Compound	Symmetry	System	Method	Remark	Result	expt.
Ru6PbGe	P-6m2	-	DFT (r2SCAN)	-	DOS within ~0.2 eV of EF 0.906 states/eV per atom; spin polarization near the Fermi level -38.23 %; largest atomic spin magnetic moment 0.862 μ_B	-
L10 NiFe	-	-	DFT-PBE	-	DOS within ~0.2 eV of EF 0.638 states/eV per atom; Fermi velocity averaged over the Fermi surface 4.650 10⁵ m/s; spin polarization near the Fermi level -43.87 %; largest atomic spin magnetic moment 2.647 μ_B; E − E(CsCl-type) -146.0 meV/atom	Fe0.5Ni0.5 (alloy, Fm-3m): ordered moment 2.6 μB (for Fe, neutron diffraction and magnetometry)
Ba2N	R-3m, no. 166	under 0.5 GPa pressure	PW91	-	DOS within ~0.2 eV of EF 0.637 states/eV per atom; Fermi velocity averaged over the Fermi surface 2.792 10⁵ m/s	-
ordered Zr0.5Hf0.5Cl3	P-31m, no. 162	-	rev-vdW-DF2	doubtful	DOS within ~0.2 eV of EF 0.280 states/eV per atom	-
HgY	Pm-3m, no. 221	-	DFT-PBEsol	-	DOS within ~0.2 eV of EF 1.067 states/eV per atom; Fermi velocity averaged over the Fermi surface 3.502 10⁵ m/s; shear modulus (VRH average) 28.46 GPa; E_VRH 75.71 GPa; c11 97.32 GPa; c12 62.71 GPa	-
TaPtGe	P4/nmm	-	DFT-PBEsol	-	DOS within ~0.2 eV of EF 0.668 states/eV per atom	-
TaP	P-6m2	-	rSCAN	-	DOS within ~0.2 eV of EF 0.141 states/eV per atom	-
PtFe2MnGe2	P3m1, no. 156	using the MnFe2NiGe2 cell parameters	DFT-PBEsol	-	DOS within ~0.2 eV of EF 0.485 states/eV per atom; spin polarization near the Fermi level 69.67 %; largest atomic spin magnetic moment 2.846 μ_B	-
NbTiCN	R3m, no. 160	under +1.12% shear between [1-100] and [0001]	DFT-PBE	-	DOS within ~0.2 eV of EF 0.355 states/eV per atom; ΔE vs. the undeformed cell 0.797 meV/atom; stress in shear 2.164 GPa	-
Pb2CGe	P3m1, no. 156	-	PW91	-	DOS within ~0.2 eV of EF 0.404 states/eV per atom; Fermi velocity averaged over the Fermi surface 4.099 10⁵ m/s	-
Co2PtNiSi4	Pm	at 1.5 GPa	DFT-PBEsol	-	DOS within ~0.2 eV of EF 0.295 states/eV per atom	-
rock-salt TiN	-	ε_biax = -3% in the (001) plane	DFT (LDA)	-	DOS within ~0.2 eV of EF 0.368 states/eV per atom; Fermi velocity averaged over the Fermi surface 7.794 10⁵ m/s; ΔE vs. the undeformed cell 46.17 meV/atom; direction-averaged in-plane stress σip (positive for tension) -28.13 GPa	-
cubic BaPbO3	Pm-3m	-	LAK	doubtful	DOS within ~0.2 eV of EF 0.113 states/eV per atom	-
Al3IrRu4NbTi	Amm2, no. 38	ε_biax = -0.75% in the (100) plane	DFT-PBEsol	doubtful	DOS within ~0.2 eV of EF 0.396 states/eV per atom	-
Fe4ScLa	F-43m, no. 216	-	DFT-PBE	-	DOS within ~0.2 eV of EF 1.100 states/eV per atom; spin polarization near the Fermi level -24.21 %; largest atomic spin magnetic moment 1.927 μ_B	-
Al4Pb	R-3m, no. 166	-	DFT-PBE	-	DOS within ~0.2 eV of EF 0.433 states/eV per atom	-